| Compound | Case | Method | Remark | Result |
|---|---|---|---|---|
| Sc-doped rutile TiO2 with 2 Sc replacing Ti and 1 O vacancy per 8 formula units | 0% biaxially strained (110) film, most stable arrangement identified, orthorhombic Imm2, axes as in ideal rutile, taking a ≤ b | r2SCAN+rVV10 | not checked against measurements; for one orientation of the dopants; undoped rutile TiO2 comes out much too soft; includes local shifts around the defects | mean polar displacement Δ_Ti along a 0.054 Å; site-averaged Ti polar displacement δb 0.054 Å; mean Ti polar displacement along the c axis 0.000 Å; ionic polarization calculated from formal charges 7.6 μC cm⁻² |
| Al-doped rutile TiO2 with 2 Al replacing Ti and 1 O vacancy per 16 formula units | pseudomorphic (110) film on MoO2, lowest-energy arrangement identified, space group C2, parent rutile axes, a ≤ b | r2SCAN+rVV10 | not checked against measurements; the rutile cell can't hold a distortion that may lower it; functionals disagree on whether it's polar; for one orientation of the dopants; undoped rutile TiO2 comes out much too soft; includes local shifts around the defects | mean polar displacement Δ_Ti along a 0.035 Å; site-averaged Ti polar displacement δb 0.035 Å; mean Ti polar displacement along the c axis 0.000 Å; ionic polarization calculated from formal charges 7.1 μC cm⁻² |
| TiO2 in the rutile structure with Sr on 1 of the Ti sites and H on 2 of the interstitial sites in 8 formula units | lowest-energy arrangement identified, zero stress, space group Cm (No. 8), axes of the ideal rutile cell with a ≤ b | DFT (LDA) | not checked against measurements; the rutile cell is partly reconstructed; functionals disagree on how polar it is; one mode may be slightly unstable; undoped rutile TiO2 comes out much too soft; includes local shifts around the defects | mean polar displacement Δ_Ti along a 0.025 Å; site-averaged Ti polar displacement δb 0.018 Å; mean Ti polar displacement along the c axis 0.000 Å; ionic polarization calculated from formal charges 7.7 μC cm⁻² |
| rutile phase of TiO2 | (110) film at +3% biaxial strain, space group Ima2, the ideal rutile cell's axes a ≤ b | r2SCAN+rVV10 | not checked against measurements; undoped rutile TiO2 comes out much too soft | mean polar displacement Δ_Ti along a 0.000 Å; site-averaged Ti polar displacement δb 0.000 Å; mean Ti polar displacement along the c axis 0.045 Å |
| Hf-substituted perovskite SrTiO3 (4 Hf on Ti sites per 8 formula units) | a single unstressed quasirandom cell of Cc symmetry, pseudocubic lattice parameters a ≤ b ≤ c | DFT (PBEsol) | not checked against measurements; omits the quantum motion that keeps real SrTiO3 non-polar; includes local shifts around the defects | mean polar displacement Δ_Ti along a 0.053 Å; site-averaged Ti polar displacement δb 0.077 Å; mean Ti polar displacement along the c axis 0.077 Å |
| Hf-substituted perovskite BaTiO3 (2 Hf on Ti sites per 8 formula units) | Cm structure, one quasi-random supercell, no external stress, pseudo-cubic axes a, b, c from shortest to longest | DFT (PBEsol) | not checked against measurements; includes local shifts around the defects | mean polar displacement Δ_Ti along a 0.074 Å; site-averaged Ti polar displacement δb 0.074 Å; mean Ti polar displacement along the c axis 0.170 Å |
| RP-phase Sr2TiO4 | (001) film clamped to the lattice of SrMoO3, space group Fmm2, the ideal Ruddlesden-Popper cell's axes a ≤ b | r2SCAN+rVV10 | not checked against measurements; functionals disagree on how polar it is | mean polar displacement Δ_Ti along a 0.032 Å; site-averaged Ti polar displacement δb 0.032 Å; mean Ti polar displacement along the c axis 0.000 Å |
| Ca-substituted perovskite SrTiO3 (4 Ca on Sr sites per 8 formula units) | (001)-oriented film, -1% biaxial epitaxial strain, one SQS supercell, Pm symmetry, apc ≤ bpc | r2SCAN+rVV10 | not checked against measurements; the perovskite cell's tilts and polarity may come from its cation order; for one orientation of the dopants; omits the quantum motion that keeps real SrTiO3 non-polar; includes local shifts around the defects | mean polar displacement Δ_Ti along a 0.000 Å; site-averaged Ti polar displacement δb 0.005 Å; mean Ti polar displacement along the c axis 0.102 Å |
| rutile-phase TiO2 with 1 substitutional Si on the Ti sublattice per 8-formula-unit supercell | (110) film biaxially strained by +2%, P1 structure, indexed on the parent rutile cell with a ≤ b | DFT (PBEsol) | not checked against measurements; functionals disagree on how polar it is; for one orientation of the dopants; undoped rutile TiO2 comes out much too soft; includes local shifts around the defects | mean polar displacement Δ_Ti along a 0.020 Å; site-averaged Ti polar displacement δb 0.024 Å; mean Ti polar displacement along the c axis 0.019 Å |
| rutile TiO2 with 2 Al for Ti and 2 interstitial H in 8 formula units | lowest arrangement found, stress-free, space group P1, the ideal rutile cell's axes a ≤ b | DFT (LDA) | not checked against measurements; undoped rutile TiO2 comes out much too soft; includes local shifts around the defects | mean polar displacement Δ_Ti along a 0.023 Å; site-averaged Ti polar displacement δb 0.021 Å; mean Ti polar displacement along the c axis 0.029 Å; ionic polarization calculated from formal charges 4.7 μC cm⁻² |
| perovskite SrTiO3 with 1 Hf for Ti in 4 formula units | (110) film clamped to the lattice of SrRuO3, space group P1, pseudocubic axes a ≤ b | DFT (LDA) | not checked against measurements; for one orientation of the dopants; omits the quantum motion that keeps real SrTiO3 non-polar; includes local shifts around the defects | mean polar displacement Δ_Ti along a 0.034 Å; site-averaged Ti polar displacement δb 0.029 Å; mean Ti polar displacement along the c axis 0.033 Å |
| Ga-doped rutile TiO2 with 2 Ga replacing Ti and 1 O vacancy per 8 formula units | most stable configuration found, (001)-oriented film, -2% in-plane biaxial strain, Cm symmetry, axes of the ideal rutile cell, a ≤ b | r2SCAN+rVV10 | not checked against measurements; functionals disagree on whether it's polar; undoped rutile TiO2 comes out much too soft; includes local shifts around the defects | mean polar displacement Δ_Ti along a 0.060 Å; site-averaged Ti polar displacement δb 0.060 Å; mean Ti polar displacement along the c axis 0.066 Å; ionic polarization calculated from formal charges 12.3 μC cm⁻² |
| rutile TiO2 with 2 Pb_Ti and 2 V_O per 8-f.u. cell | lowest-energy arrangement identified, zero stress, space group Cm (No. 8), axes of the ideal rutile cell with a ≤ b | DFT (PBEsol) | not checked against measurements; the rutile cell is probably only metastable; the rutile cell is partly reconstructed; undoped rutile TiO2 comes out much too soft; includes local shifts around the defects | mean polar displacement Δ_Ti along a 0.020 Å; site-averaged Ti polar displacement δb 0.020 Å; mean Ti polar displacement along the c axis 0.104 Å |
| rutile phase of TiO2 | (110) film strained 25% of the way to the lattice of SnO2, space group Ima2, the ideal rutile cell's axes a ≤ b | DFT (LDA) | not checked against measurements; functionals disagree on whether it's polar; its symmetry isn't settled; undoped rutile TiO2 comes out much too soft | mean polar displacement Δ_Ti along a 0.000 Å; site-averaged Ti polar displacement δb 0.000 Å; mean Ti polar displacement along the c axis 0.038 Å |
| anatase cell of 8 TiO2 units with 1 Sc and 1 P occupying Ti positions | lowest-energy ordering found, mechanically free, monoclinic Cm, ideal anatase axes chosen so that a ≤ b | DFT (LDA) | not checked against measurements; includes local shifts around the defects | mean polar displacement Δ_Ti along a 0.000 Å; site-averaged Ti polar displacement δb 0.034 Å; mean Ti polar displacement along the c axis 0.023 Å; ionic polarization calculated from formal charges 13.9 μC cm⁻² |
| rutile-phase TiO2 with 2 substitutional Hf on the Ti sublattice per 8-formula-unit supercell | single quasi-random cell, stress σ = 0, SG P1, a ≤ b (ideal rutile axes) | DFT (LDA) | not checked against measurements; undoped rutile TiO2 comes out much too soft; includes local shifts around the defects | mean polar displacement Δ_Ti along a 0.019 Å; site-averaged Ti polar displacement δb 0.044 Å; mean Ti polar displacement along the c axis 0.005 Å |
| anatase TiO2 with 2 La for Ti and 1 O vacancy in 8 formula units | lowest arrangement found, stress-free, space group P1, the ideal anatase cell's axes a ≤ b | r2SCAN+rVV10 | not checked against measurements; the anatase cell is probably only metastable; the anatase cell is partly reconstructed; an anion lies between two sites, so this means little; includes local shifts around the defects | mean polar displacement Δ_Ti along a 0.001 Å; site-averaged Ti polar displacement δb 0.099 Å; mean Ti polar displacement along the c axis 0.145 Å; ionic polarization calculated from formal charges 26.1 μC cm⁻² |
| perovskite-type SrTiO3 in which lanthanum replaces 1 of the strontium atoms and aluminum replaces 1 of the titanium atoms in 4 formula units | configuration: lowest energy found, film orientation: (001), biaxial strain: -2%, space group: P2, axes: pseudocubic with a ≤ b | DFT (PBEsol) | not checked against measurements; for one orientation of the dopants; omits the quantum motion that keeps real SrTiO3 non-polar; includes local shifts around the defects | mean polar displacement Δ_Ti along a 0.000 Å; site-averaged Ti polar displacement δb 0.000 Å; mean Ti polar displacement along the c axis 0.006 Å; ionic polarization calculated from formal charges 0.4 μC cm⁻² |
| perovskite SrTiO3 with 3 Ba for Sr in 4 formula units | lowest arrangement found, (001) film at +2% biaxial strain, space group Pmm2, pseudocubic axes a ≤ b | DFT (PBEsol) | not checked against measurements; for one orientation of the dopants; omits the quantum motion that keeps real SrTiO3 non-polar; includes local shifts around the defects | mean polar displacement Δ_Ti along a 0.149 Å; site-averaged Ti polar displacement δb 0.149 Å; mean Ti polar displacement along the c axis 0.000 Å |
| Ca-doped rutile TiO2 with 1 Ca replacing Ti and 1 O vacancy per 12 formula units | lowest-energy configuration found, relaxed to zero stress, space group P1, parent rutile axes with a ≤ b | DFT (PBEsol) | not checked against measurements; the rutile cell is partly reconstructed; the rutile cell can't hold a distortion that may lower it; functionals disagree on whether it's polar; undoped rutile TiO2 comes out much too soft; includes local shifts around the defects | mean polar displacement Δ_Ti along a 0.008 Å; site-averaged Ti polar displacement δb 0.001 Å; mean Ti polar displacement along the c axis 0.087 Å |
| perovskite superlattice with SrTiO3 and LaAlO3 layered parallel to the (001) plane | repeated bilayers of 2 and 2 cation planes, free of stress, P4bm symmetry, pseudocubic axes chosen so that a ≤ b | DFT (LDA) | not checked against measurements; omits the quantum motion that keeps real SrTiO3 non-polar | mean polar displacement Δ_Ti along a 0.000 Å; site-averaged Ti polar displacement δb 0.000 Å; mean Ti polar displacement along the c axis 0.080 Å; ionic polarization calculated from formal charges 3.8 μC cm⁻² |
| (Lu + F)-doped rutile TiO2 (8-f.u. cell, 1 Ti replaced with Lu, 1 O replaced with F) | minimum-energy arrangement among those tried, cell and ions relaxed to zero stress, Imm2, a ≤ b along the undistorted rutile axes | DFT (PBEsol) | not checked against measurements; undoped rutile TiO2 comes out much too soft; includes local shifts around the defects | mean polar displacement Δ_Ti along a 0.028 Å; site-averaged Ti polar displacement δb 0.028 Å; mean Ti polar displacement along the c axis 0.000 Å; ionic polarization calculated from formal charges 5.6 μC cm⁻² |
| (In, Li) co-doped anatase TiO2 (1 In_Ti + 1 Li_i in 8 f.u.) | lowest-energy ordering found, mechanically free, monoclinic Cm, ideal anatase axes chosen so that a ≤ b | r2SCAN+rVV10 | not checked against measurements; includes local shifts around the defects | mean polar displacement Δ_Ti along a 0.013 Å; site-averaged Ti polar displacement δb 0.000 Å; mean Ti polar displacement along the c axis 0.010 Å |
| perovskite SrTiO3 with 1 Y and 1 Ta both substituting for Ti per 8 formula units | minimum-energy configuration among those sampled, fully optimized, P1 symmetry, a ≤ b ≤ c in pseudocubic notation | r2SCAN+rVV10 | not checked against measurements; omits the quantum motion that keeps real SrTiO3 non-polar; includes local shifts around the defects | mean polar displacement Δ_Ti along a 0.069 Å; site-averaged Ti polar displacement δb 0.073 Å; mean Ti polar displacement along the c axis 0.138 Å |
| anatase cell of 16 TiO2 units with 1 Ba and 2 Ta occupying Ti positions | most stable of the configurations tested, unstressed, P1 space group, axes in the ideal anatase setting with a ≤ b | DFT (PBEsol) | not checked against measurements; includes local shifts around the defects | mean polar displacement Δ_Ti along a 0.018 Å; site-averaged Ti polar displacement δb 0.010 Å; mean Ti polar displacement along the c axis 0.005 Å |
| Mg-doped rutile TiO2 with 1 Mg replacing Ti and 1 O vacancy per 8 formula units | most stable configuration found, (001)-oriented film, -2% in-plane biaxial strain, Cm symmetry, axes of the ideal rutile cell, a ≤ b | DFT (PBEsol) | not checked against measurements; undoped rutile TiO2 comes out much too soft; includes local shifts around the defects | mean polar displacement Δ_Ti along a 0.006 Å; site-averaged Ti polar displacement δb 0.006 Å; mean Ti polar displacement along the c axis 0.103 Å |
| perovskite BaTiO3 supercell of 8 formula units with 2 Ti replaced by Al and 1 O removed | lowest-energy config. found, stress = 0, SG P4mm, pseudocubic a ≤ b ≤ c | DFT (LDA) | not checked against measurements; includes local shifts around the defects | mean polar displacement Δ_Ti along a 0.000 Å; site-averaged Ti polar displacement δb 0.000 Å; mean Ti polar displacement along the c axis 0.112 Å |
| Ga-doped rutile TiO2 with 2 Ga replacing Ti and 1 O vacancy per 8 formula units | most energetically favorable configuration examined, (101) film epitaxially constrained to the IrO2 lattice, symmetry P1, ideal rutile parent-cell axes | DFT (LDA) | not checked against measurements; for one orientation of the dopants; undoped rutile TiO2 comes out much too soft; includes local shifts around the defects | mean polar displacement Δ_Ti along a 0.053 Å; site-averaged Ti polar displacement δb 0.057 Å; mean Ti polar displacement along the c axis 0.068 Å; ionic polarization calculated from formal charges 11.4 μC cm⁻² |
| (Gd, H) co-doped anatase TiO2 (1 Gd_Ti + 1 H_i in 8 f.u.) | most stable of the configurations tested, unstressed, P1 space group, axes in the ideal anatase setting with a ≤ b | r2SCAN+rVV10 | not checked against measurements; includes local shifts around the defects | mean polar displacement Δ_Ti along a 0.021 Å; site-averaged Ti polar displacement δb 0.040 Å; mean Ti polar displacement along the c axis 0.045 Å |
| anatase TiO2 with 2 Gd for Ti and 1 O vacancy in 16 formula units | lowest arrangement found, stress-free, space group P1, the ideal anatase cell's axes a ≤ b | r2SCAN+rVV10 | not checked against measurements; the anatase cell is probably only metastable; includes local shifts around the defects | mean polar displacement Δ_Ti along a 0.010 Å; site-averaged Ti polar displacement δb 0.009 Å; mean Ti polar displacement along the c axis 0.038 Å |
| Al-doped rutile TiO2 with 2 Al replacing Ti and 1 O vacancy per 16 formula units | most stable configuration found, (101)-oriented film, -2% in-plane biaxial strain, P1 symmetry, axes of the ideal rutile cell | r2SCAN+rVV10 | not checked against measurements; the rutile cell can't hold a distortion that may lower it; for one orientation of the dopants; undoped rutile TiO2 comes out much too soft; includes local shifts around the defects | mean polar displacement Δ_Ti along a 0.032 Å; site-averaged Ti polar displacement δb 0.032 Å; mean Ti polar displacement along the c axis 0.001 Å |
| (Al, H) co-doped anatase TiO2 (1 Al_Ti + 1 H_i in 16 f.u.) | most stable of the configurations tested, unstressed, P1 space group, axes in the ideal anatase setting with a ≤ b | DFT (PBEsol) | not checked against measurements; includes local shifts around the defects | mean polar displacement Δ_Ti along a 0.009 Å; site-averaged Ti polar displacement δb 0.009 Å; mean Ti polar displacement along the c axis 0.017 Å; ionic polarization calculated from formal charges 2.7 μC cm⁻² |